{"compound": "methylated amorphous SiO2 (a model of SiOCH), with 2.8 Si-CH3 and 1.4 OH per nm²", "system": "reaction [CO2]H* + RuO4 → [CO2]ORuO2(OH)* at a full inhibitor layer of HCOOH (bound by HCOOH + OH* → CHO2* + H2O; 1.4 per nm²), 1.45 nm² cell, gas at 10 Pa", "method": "transition-state theory on rev-vdW-DF2//r²SCAN+rVV10", "remark": "not checked against measurements; one patch of a glass that a learned potential made; the slab may have a lower form; with estimated vibrations", "Arrhenius activation energy Ea with the adsorbed state as initial state, T = 250 °C [eV]": 0.64, "log10(k/s⁻¹) from the adsorbed state at 250 °C": 5.7, "log10 of the backward rate constant (s⁻¹) at 250 °C": -3.4, "log10 of the probability of reaction per gas-surface collision at 250 °C": -7.0}